Formula	Space group	Case	Functional	Remark	Result
Mg-Ir compound MgIr₄	I4/m, #87	(110) surface, 12.9 Å thick	DFT (LDA)	-	work function 5.13 eV
Y-Ni-Au compound YNiAu	P2₁/c, #14	(001) surface, 10.3 Å thick	MACE-MPA-0 (machine-learned potential)	-	surface energy per unit area 1.22 J/m^2
Mg2Zn2Al	-	(100) film, about 13 Å thick (on the ordered crystal's own axes), with Ca for the outermost Mg	hybrid DFT (HSE06)	-	calculated E_g 0.00 eV
Co-Fe compound CoFe	P3̄m1, #164	gold-for-cobalt substitution (site 2 of 3), 1/18 substitution	WC	-	average DOS within approximately ±0.4 eV of the Fermi level 0.902 states/eV per atom; spin polarisation in the vicinity of the Fermi level -59.37 %; net spin magnetic moment per cell 76.5 Bohr magnetons; largest on-site spin moment 2.651 Bohr magnetons
Ca2SnGeTe4	P2/m	Sb substituting for Sn, 1 in 4	MS0	-	calculated widest gap in the density of states around E_F 1.002 eV; calculated occupied-unoccupied gap 0.000 eV
layered perovskite Sr2RuO4	I4/mmm	(001) surface, 19.0 Å film	DFT (r2SCAN)	-	average DOS within approximately ±0.2 eV of the Fermi level 0.502 states/eV per atom
Ta₂Sn₃SSe₉	P1, #1	neutral vacant selenium site (site 5 of 9), supercell of 30 atoms	DFT (r2SCAN)	-	calculated widest gap in the density of states around E_F 0.491 eV; calculated occupied-unoccupied gap 0.000 eV
Cs2AgNbS4	P-1	Au substituting for Ag, 1 in 4	PET-OMat-S (machine-learned potential)	-	energy of substitution 0.31 eV
Cs₃ClBr₂	P3̄m1, #164	-	PET-MAD-S 1.6+D3(BJ) (machine-learned potential)	without LO-TO splitting	highest phonon wavenumber at q = 0 (without LO–TO splitting) 129 1/cm
sodium indium sulfide Na₅InS₄	P2₁/m, #11	neutral vacant sodium site (site 3 of 4), supercell of 40 atoms	DFT (LDA)	-	calculated widest gap in the density of states around E_F 1.890 eV; calculated occupied-unoccupied gap 0.000 eV
Cr-Zn compound CrZn₆	I4/mmm, #139	cadmium-for-zinc substitution (site 1 of 2), 1/24 substitution	hybrid DFT (HSE06)	-	average DOS within approximately ±0.4 eV of the Fermi level 0.272 states/eV per atom; spin polarisation in the vicinity of the Fermi level -1.97 %; net spin magnetic moment per cell 0.184 Bohr magnetons; largest on-site spin moment 3.440 Bohr magnetons
chromium aluminum carbide Cr₂AlC	R3̄m, #166	(112̄0) surface, 5.6 Å thick	DFT-PBEsol	-	average DOS within approximately ±0.2 eV of the Fermi level 0.927 states/eV per atom; spin polarisation in the vicinity of the Fermi level 29.54 %; largest on-site spin moment 1.965 Bohr magnetons
MgGa₂GeN₄	Amm2, #38	-	DFT (r2SCAN)	-	a-axis length 3.193 Å; lattice constant b 6.458 Å; cell parameter along the c axis 9.061 Å; crystallographic density D_x 5.198 g/cc; average distance from each atom to its closest neighbor 1.888 Å; average distance from Ga to its 4 nearest neighbors 1.969 Å
Sc-Ag-Al compound Sc₂AgAl₂	P4/mbm, #127	-	mBEEF	-	average DOS within approximately ±0.4 eV of the Fermi level 0.650 states/eV per atom
Fe-Ir-Ni compound FeIr₂Ni₈	C2/m, #12	(100) surface, 12.3 Å thick	DFT (r2SCAN)	-	surface energy per unit area 2.92 J/m^2
cesium potassium vanadium chloride Cs₂KVCl₆	Fm3̄m, #225	-	DFT-PBEsol	doubtful: the average over energy may be far from the value at the Fermi level itself, and can even change the other way	average DOS within approximately ±0.4 eV of the Fermi level 0.412 states/eV per atom
Mg-La-Au-Zn compound Mg₂LaAu₄Zn	R3̄m, #166	(112̄0) surface, 9.0 Å thick	r2SCAN+D3(BJ)-ATM	doubtful: it includes the strain energy of another functional's geometry	surface energy per unit area 1.11 J/m^2
B2 RhIn	-	cadmium-for-indium substitution, 1/16 substitution	PET-OMAD-S (machine-learned potential)	-	energy of substitution 0.27 eV
Ca-In-Bi compound CaIn₂Bi₂	P6₃/mmc, #194	(0001) surface, 9.2 Å thick	r2SCAN+D3(BJ)	-	surface energy per unit area 0.74 J/m^2
PbFCl-type NdSeF	-	neutral vacant neodymium site, 24-atom host supercell, chemical potentials taken from the elemental phases	DFT (r2SCAN)	doubtful: the cell isn't fully relaxed	E_f 9.47 eV
La3Pd8Cu	Cm	neutral La vacancy (next to 1 Cu, 3 La and 12 Pd), 36-atom cell, from the pure elements	DFT (r2SCAN)	-	E_f 2.39 eV
Cs-Mg-Sn compound Cs₂MgSn	Cmcm, #63	-	BEEF-vdW	-	Hill shear modulus 4.34 GPa; Hill-averaged Young's modulus 11.23 GPa; highest zone-center phonon frequency of the computed cell 274.3 1/cm; Poisson's ratio (Voigt–Reuss–Hill average) 0.293; aggregate compressional wave velocity V_P 2.107 km s⁻¹; aggregate shear-wave velocity V_S 1.139 km s⁻¹
potassium indium bromide K₄InBr₅	I4/m, #87	-	DFT (r2SCAN)	-	mean atomic volume 36.2 Å3/atom
Ga4Al3N5P2	Cm	neutral Ga vacancy (site 2 of 4), 28-atom cell, from the pure elements	SOGGA	doubtful: it includes the strain energy of another functional's geometry	E_f 5.91 eV
Ni-Cu compound NiCu₃	R3̄m, #166	-	DFT-PBEsol	-	C33 312.7 GPa; C44 52.43 GPa; Poisson's ratio (Voigt–Reuss–Hill average) 0.346; aggregate compressional wave velocity V_P 5.349 km s⁻¹; aggregate shear-wave velocity V_S 2.592 km s⁻¹; Debye temperature (elastic) 389.7 K
Cu₂Sb₂Se₅	-	neutral selenium antisite on the copper site in a sheet, supercell of 36 atoms	hybrid DFT (HSE06)	-	average DOS within approximately ±0.4 eV of the Fermi level 0.385 states/eV per atom
SrNi₂TeO₆	R3, #146	neutral interstitial copper, supercell of 40 atoms	TASK	-	net spin magnetic moment per cell 1.043 Bohr magnetons; largest on-site spin moment 1.618 Bohr magnetons
KCNS	-	(010) surface slab, ~13 Å thick, outermost S replaced by O	DFT-PBEsol	-	conduction band minimum below the vacuum level 1.44 eV
ordered YTe₀.₅Se₀.₅	P4mm, #99	(110) surface, 5.8 Å thick	PET-OMAD-S (machine-learned potential)	doubtful	surface energy per unit area 0.33 J/m^2
HfZr₂S₃Se₃	Cm, #8	freestanding sheet, 1 ML	HSE06+D3(BJ)	-	calculated minimum direct band gap 1.625 eV
Ge₂ZrF₈	C2/m, #12	-	r2SCAN-L	doubtful: it includes the strain energy of another functional's geometry	enthalpy of formation -2.86 eV per atom
RuCoGa2	Fm-3m	neutral Ru-on-Ga antisite, 32-atom cell	DFT (r2SCAN)	doubtful	mean radial displacement of the defect's first coordination shell (positive outward) 0.019 Å; greatest distance moved by any host atom 0.020 Å